First-principles data

Calculations on the (010) surface of orthorhombic Hf2WTiO8 (space group Imm2, no. 44) (10.1 Å thick film) with DFT-LDA yield a magnetic moment of 0.0 μB per atom. Calculations on the (11-20) surface of rhombohedral CoAgCu2 (space group R3m, no. 160) (7.8 Å thick film) with r2SCAN meta-GGA yield a magnetic moment of 0.5 μB per atom. Calculations on a thin (100)-oriented layer of Ti2Pd2In (~11 Å thick, indexed on the ordered crystal's axes, outermost Pd replaced by Pt) with vdW-DF-cx (remark: doubtful: the cells may be in different spin or electronic states, so their differences needn't come from the stated change) yield a magnetic moment of 0.1 μB per atom. Calculations on the (100) surface of tetragonal FeCoNi3 (space group I4mm, no. 107) (6.1 Å thick film) with r2SCAN meta-GGA yield a magnetic moment of 1.4 μB per atom. With r2SCAN meta-GGA, we obtain for the (001) surface of tetragonal Mo2IrNiGe2 (space group P-4m2, no. 115) (6.3 Å thick film) a magnetic moment of 0.4 μB per atom. With HSE06 hybrid DFT, we obtain for the (11-20) surface of rhombohedral MgVN2 (space group R-3m, no. 166) (5.8 Å thick film) a magnetic moment of 0.2 μB per atom. Calculations on the (001) surface of monoclinic TaV2N (space group C2/m, no. 12) (11.3 Å thick film) with GGA-PBEsol yield a magnetic moment of 0.2 μB per atom. Calculations on a sheet of HfV2SnS8 (space group Pm) (1 layer) with HSE06+D3(BJ) yield a magnetic moment of 0.2 μB per atom. Calculations on tetragonal FeNi5P (space group P4/mmm, no. 123) with WC yield a magnetic moment of 0.7 μB per atom. With r2SCAN meta-GGA, we obtain for the (010) surface of monoclinic CoPt2Ni3 (space group Cm, no. 8) (7.9 Å thick film) a magnetic moment of 0.9 μB per atom. With HSE06 hybrid DFT, we obtain for the (10-10) surface of Nb2RuCo3 (space group P63/mmc) (8.2 Å film) a magnetic moment of 1.0 μB per atom. Calculations on the (11-20) surface of Co3Ag (space group P-6m2) (6.4 Å film) with HSE06 hybrid DFT yield a magnetic moment of 1.5 μB per atom.